- isolated Co adatom on Cu(111) with 25% Al in the top layer: r²SCAN+rVV10 (remark: not checked against measurements; the added element's arrangement is assumed) adatom migration barrier for hopping in the most favorable direction 0.272 eV
- isolated Au adatom on NH-terminated TiN(111) (1 ML NH on the sites of the next N layer): RPBE (remark: the same calculation in r2SCAN+rVV10 missed its lab check on barriers; an idealized termination) adatom migration barrier for hopping in the most favorable direction 0.012 eV
- a single Cu adatom on Ta(110) with Zr in a quarter of its top layer: r²SCAN+rVV10 (remark: not checked against measurements; the slab's magnetism may be an artefact; the added element's arrangement is assumed) adatom migration barrier for hopping in the most favorable direction 0.698 eV
- individual B atom on the (111) surface of Ir: RPBE (remark: the same calculation in r2SCAN+rVV10 missed its lab check on barriers) adatom migration barrier for hopping in the most favorable direction 0.576 eV
- lone Mo adatom on an In-doped Mo(110) surface (1/4 of top-layer sites substituted): RPBE (remark: not checked against measurements; the added element's arrangement is assumed) adatom migration barrier for hopping in the most favorable direction 1.695 eV, barrier for replacement of a surface-layer atom by the adatom (exchange process) 1.923 eV
- single Mo adatom on 1 ML pseudomorphic Mo/Ru(0001): PBEsol (remark: not checked against measurements; the added element's arrangement is assumed) adatom migration barrier for hopping in the most favorable direction 0.338 eV
- a single Ge adatom on bare Si(100), with buckled dimers (p(2×2)): HSE06//r²SCAN+rVV10 (remark: the same calculation in r2SCAN+rVV10 missed its lab check on barriers; probably depends on the cell's size; assumes that the spin changes freely along the path) adatom migration barrier for hopping in the most favorable direction 0.603 eV, hopping diffusion barrier along the second easiest direction 0.966 eV
- isolated Mo adatom on Co(0001) with 25% Bi in the top layer: r²SCAN+rVV10 (remark: not checked against measurements; the adatom is metastable, as it's lower once it enters or rearranges the surface; the added element's arrangement is assumed) adatom migration barrier for hopping in the most favorable direction 0.697 eV, barrier for replacement of a surface-layer atom by the adatom (exchange process) 0.442 eV
- single Rh atom adsorbed on a pseudomorphic Ru single layer on Rh(111): RPBE (remark: not checked against measurements; the added element's arrangement is assumed) adatom migration barrier for hopping in the most favorable direction 0.354 eV
- Mo adatom on pseudomorphic 2 ML Ta/W(110): RPBE (remark: not checked against measurements; the added element's arrangement is assumed) adatom migration barrier for hopping in the most favorable direction 0.495 eV
- single Si adatom on bare CoSi2(111), ending in a Si-Co-Si trilayer: RPBE (remark: the same calculation in r2SCAN+rVV10 missed its lab check on barriers) adatom migration barrier for hopping in the most favorable direction 0.674 eV
- single Zn adatom on 1L-MoS$_{2}$: HSE06//r²SCAN+rVV10 (remark: the same calculation in r2SCAN+rVV10 missed its lab check on barriers) adatom migration barrier for hopping in the most favorable direction 0.000 eV